We ran r2SCAN with HSE06 band edges on the point defect Mg_Al in Al4SiO8 (space group C2/m, #12) (most favourable growth environment for this defect, position 4i, (x, y, z) = (0.24, 0, 0.64)) (remark: further charges may be stable) and found that its defect formation energy at mid-gap is -0.12 eV. We ran r2SCAN on CaAlF5 (space group P21/c) and found that its theoretical band gap is 8.22 eV. When Co3Ga (111) (space group Fm-3m, #225) (top layer a half-occupied layer of Ga, then Co) is calculated with r2SCAN, the mean in-plane tensile surface stress is 2.7 N/m. We ran HSE06 on HfS2Cl2 (space group C2/m) and found that its theoretical E_g (1L) is 2.88 eV. We ran r2SCAN on the (001) surface of ZrAu3 (space group Pmmn) (ending in 2 Au over ZrAu) and found that its surface energy per unit area is 1.34 J m-2. When Sr4Ca3Sn3N2 (021) (space group Cmmm, #65) (top layer a half-occupied layer of Sn, then Sr) is calculated with r2SCAN, the mean in-plane tensile surface stress is 0.9 N/m. We ran r2SCAN on SrRh2O6 (0001) (space group P-31m, #162) (top layer a half-occupied layer of Sr, then 3 O) and found that its surface energy per unit area is 0.90 J m-2. We ran r2SCAN on a small hole polaron in SrAgSF (space group P4/nmm, #129) (remark: The perfect crystal gains by a distortion that a defect or a carrier set off in another calculation, so it is probably unstable at 0 K, and these numbers are for the undistorted form; no self-trapped carrier was found) and found that its trapping energy E_trap is 0.00 eV. We ran r2SCAN on NbCrSi (10-10) (space group P-62m, #189) (top layer Nb, then Si) and found that its mean in-plane tensile surface stress is 2.4 N/m. When Ag(NH3)Br (010) (space group P2_1/m, #11) (top layer H, then AgNHBr, from the bulk band edges) is calculated with HSE06, the electron affinity is 2.50 eV. When Cr3Si-type trimolybdenum silicide (100) (top layer Mo, then Mo2Si) is calculated with r2SCAN, the work function Φ is 3.98 eV. We ran r2SCAN+U+rVV10 on ScCrCl6 (space group C2, #5) and found that its layer thickness between outermost atomic planes is 2.75 Å, its interlayer d-spacing of the bulk is 5.83 Å and its shortest distance between atoms in adjacent layers is 3.61 Å.